DFT results

[r²SCAN+rVV10] GaN(0001) at 3 F per 4 top-layer Ga, in which 3.8 N atoms per nm² have each been replaced by 3 F, cell area 1.05 nm² (remark: a rebuilt layer, which a real surface needn't reach; the polar slab has an unscreened field): E_vac(modified) − E_vac(unmodified), each relative to the potential deep in the slab = 0.00 eV
[HSE06//r²SCAN+rVV10] reorganized amorphous SiO2 surface with free OH sites after HCl adsorption to a coverage of 4.1 nm⁻², cell area 1.45 nm² (remark: a rebuilt layer, which a real surface needn't reach; one patch of a glass that a learned potential made): E_vac(modified) − E_vac(unmodified), each relative to the potential deep in the slab = 0.58 eV
[HSE06//r²SCAN+rVV10] Si(100) 2×1 with both atoms of every dimer bearing one Br, and F in place of 1.7 Br per nm², cell area 1.18 nm² (remark: r2SCAN+rVV10 missed its lab check on level shifts): E_vac(modified) − E_vac(unmodified), each relative to the potential deep in the slab = 0.16 eV
[r²SCAN+rVV10] H-passivated Ge(110) slab, one H per top Ge atom, with 4.4 HF per square nanometre adsorbed on it, cell area 1.36 nm² (remark: a rebuilt layer, which a real surface needn't reach; this method missed its lab check on level shifts): E_vac(modified) − E_vac(unmodified), each relative to the potential deep in the slab = 0.53 eV
[rev-vdW-DF2//r²SCAN+rVV10] hydroxylated monoclinic ZrO2 (001) slab, 7.5 bridging OH per nm², 3.7 OH per nm² replaced by F, cell area 1.07 nm²: E_vac(modified) − E_vac(unmodified), each relative to the potential deep in the slab = 0.71 eV